First-principles data

With r²SCAN, we obtain for V5CdC2 (Immm) a cell volume per atom of 11.9 A^3/atom.